Calculated properties

Formula & Space group & Functional & Result & experimental value \\
\hline
tetragonal K2VCl4 & I4/mmm & r2SCAN+U+rVV10 shifted to the HSE06 gap & refractive index at 589 nm (across c) 1.69; refractive index at 589 nm (along c) 1.68 & - \\
orthorhombic Ba2SnBi2 & Cmc2_1 & r2SCAN+rVV10 shifted to the HSE06 gap & refractive index at 589 nm (along a) 4.31; refractive index at 589 nm (along b) 3.88; refractive index at 589 nm (along c) 4.27 & - \\
orthorhombic NaCuNpSe3 & Cmcm & r2SCAN shifted to the HSE06 gap & refractive index at 589 nm (along a) 3.52; refractive index at 589 nm (along b) 2.79; refractive index at 589 nm (along c) 3.53 & - \\
rhombohedral In3CrO6 & R-3 & r2SCAN+U shifted to the HSE06 gap & refractive index at 589 nm (across c) 2.08; refractive index at 589 nm (along c) 2.05 & - \\
rhombohedral RbClF6 & R-3 & r2SCAN shifted to the HSE06 gap & refractive index at 589 nm (across c) 1.84; refractive index at 589 nm (along c) 1.85 & - \\
PdSe2Br6 & P-1 & r2SCAN+rVV10 shifted to the HSE06 gap & refractive index at 589 nm (at 20° from a) 2.35; refractive index at 589 nm (nearly perpendicular to the ab plane) 2.81; refractive index at 589 nm (at 17° from b) 3.05 & - \\
foordite SnNb2O6 & - & r2SCAN shifted to the HSE06 gap & refractive index at 589 nm (at 35° from c) 2.48; refractive index at 589 nm (along b) 2.55; refractive index at 589 nm (at 37° from a) 2.81 & - \\
monoclinic KBiIF3 & C2/m & r2SCAN shifted to the HSE06 gap + SOC & refractive index at 589 nm (nearly perpendicular to the ab plane) 2.00; refractive index at 589 nm (at 3° from a) 2.09; refractive index at 589 nm (along b) 2.18 & - \\
Na2TlNbS4 & Fmm2 & r2SCAN+rVV10 shifted to the HSE06 gap & refractive index at 589 nm (along a) 2.79; refractive index at 589 nm (along b) 2.72; refractive index at 589 nm (along c) 2.74 & - \\
Y6IrI10 & P-1 & r2SCAN+rVV10 shifted to the HSE06 gap & refractive index at 589 nm (at 4° from a) 2.20; refractive index at 589 nm (at 18° from b) 2.61; refractive index at 589 nm (nearly perpendicular to the ab plane) 2.74 & - \\
monoclinic NaLa2WO6 & P2_1/c & r2SCAN+U shifted to the HSE06 gap & refractive index at 589 nm (along b) 2.17; refractive index at 589 nm (at 16° from c) 2.23; refractive index at 589 nm (at 51° from a) 2.30 & - \\
rhombohedral Cs2BaV2O7 & R-3m & r2SCAN shifted to the HSE06 gap & refractive index at 589 nm (across c) 1.78; refractive index at 589 nm (along c) 1.72 & - \\
monoclinic Nb3Ni5Sb5 & C2 & r2SCAN shifted to the HSE06 gap & refractive index at 589 nm (at 11° from c) 4.50; refractive index at 589 nm (along b) 4.74; refractive index at 589 nm (at 34° from a) 4.77 & - \\
monoclinic Mg2(AsO4)F & Cc & r2SCAN shifted to the HSE06 gap & refractive index at 589 nm (along b) 1.63; refractive index at 589 nm (at 7° from a) 1.63; refractive index at 589 nm (nearly perpendicular to the ab plane) 1.64 & - \\
rhombohedral Na3Sc3SnO8 & R-3m & r2SCAN shifted to the HSE06 gap & refractive index at 589 nm (across c) 1.90; refractive index at 589 nm (along c) 1.76 & - \\
potassium Kurrol's salt (KPO3) & P2_1/c & r2SCAN shifted to the HSE06 gap & refractive index at 589 nm (along b) 1.49; refractive index at 589 nm (at 42° from c) 1.51; refractive index at 589 nm (at 16° from a) 1.52 & KPO3 (phase not stated): refractive index = 1.465 (at 589 nm, in the basal plane) \\
trigonal CsBiCr2O8 & P-3 & r2SCAN shifted to the HSE06 gap & refractive index at 589 nm (across c) 2.19; refractive index at 589 nm (along c) 2.16 & - \\
BiCdS2Cl & Pnma & r2SCAN shifted to the HSE06 gap + SOC & refractive index at 589 nm (along a) 2.93; refractive index at 589 nm (along b) 3.39; refractive index at 589 nm (along c) 3.06 & - \\
monoclinic Ca2Ti6O11N2 & Cm & r2SCAN shifted to the HSE06 gap & refractive index at 589 nm (at 26° from c) 2.24; refractive index at 589 nm (along b) 2.31; refractive index at 589 nm (at 36° from a) 2.47 & - \\
monoclinic Li2ZrSe3 & C2/m & r2SCAN shifted to the HSE06 gap & refractive index at 589 nm (perpendicular to the ab plane) 3.05; refractive index at 589 nm (along b) 3.44; refractive index at 589 nm (along a) 3.45 & - \\
monoclinic C9H6O3W & P2_1/m & r2SCAN+rVV10 shifted to the HSE06 gap & refractive index at 589 nm (along b) 2.07; refractive index at 589 nm (at 27° from a) 2.10; refractive index at 589 nm (at 17° from c) 2.29 & - \\
monoclinic LiAgPu2Se4 & P2/m & r2SCAN shifted to the HSE06 gap & refractive index at 589 nm (nearly perpendicular to the bc plane) 2.73; refractive index at 589 nm (along b) 3.31; refractive index at 589 nm (at 3° from c) 3.36 & - \\
NaHgAs & Fddd & r2SCAN+rVV10 shifted to the HSE06 gap & refractive index at 589 nm (along a) 3.43; refractive index at 589 nm (along b) 3.40; refractive index at 589 nm (along c) 3.73 & - \\
hexagonal Hf2I3Br3 & P-62m & r2SCAN+rVV10 shifted to the HSE06 gap & refractive index at 589 nm (across c) 2.21; refractive index at 589 nm (along c) 0.66 & - \\
Cs2Cu2US4 & C2/m & r2SCAN+rVV10 shifted to the HSE06 gap & refractive index at 589 nm (nearly perpendicular to the ab plane) 2.31; refractive index at 589 nm (at 4° from a) 2.73; refractive index at 589 nm (along b) 3.22 & - \\
orthorhombic BiCuO2 & Immm & r2SCAN shifted to the HSE06 gap & refractive index at 589 nm (along a) 2.55; refractive index at 589 nm (along b) 3.04; refractive index at 589 nm (along c) 2.57 & - \\
monoclinic YTa3O9 & P2_1/m & r2SCAN shifted to the HSE06 gap & refractive index at 589 nm (at 23° from c) 2.13; refractive index at 589 nm (at 26° from a) 2.19; refractive index at 589 nm (along b) 2.22 & - \\
triclinic CaNiP2O7 & P-1 & r2SCAN+U shifted to the HSE06 gap & refractive index at 589 nm (at 5° from a) 1.69; refractive index at 589 nm (along c) 1.70; refractive index at 589 nm (nearly perpendicular to the ac plane) 1.71 & - \\
Ba2NpHfO6 & C2/m & r2SCAN shifted to the HSE06 gap & refractive index at 589 nm (nearly perpendicular to the bc plane) 2.02; refractive index at 589 nm (at 4° from b) 2.02; refractive index at 589 nm (along c) 2.03 & - \\
CsFe2PdBr8 & P1 & r2SCAN+U+rVV10 shifted to the HSE06 gap & refractive index at 589 nm (at 32° from a) 2.16; refractive index at 589 nm (at 8° from b) 2.25; refractive index at 589 nm (at 16° from c) 2.27 & - \\
trigonal RaSnTeO6 & P312 & r2SCAN shifted to the HSE06 gap & refractive index at 589 nm (across c) 1.82; refractive index at 589 nm (along c) 1.80 & - \\
monoclinic Tl3MoCl7 & Cm & r2SCAN+U+rVV10 shifted to the HSE06 gap & refractive index at 589 nm (along b) 1.69; refractive index at 589 nm (at 24° from a) 2.03; refractive index at 589 nm (at 58° from c) 2.30 & - \\